compound & system & method & remark & peak total electron-impact ionisation cross-section [Å²] & peak position of the electron-impact ionization cross section [eV] \\
\hline
gaseous GaEt & name: ethylgallium & binary-encounter-Bethe (BEB) theory on Hartree-Fock orbitals with an ωB97M-V threshold & not checked against measurements & 9.40 & 68 \\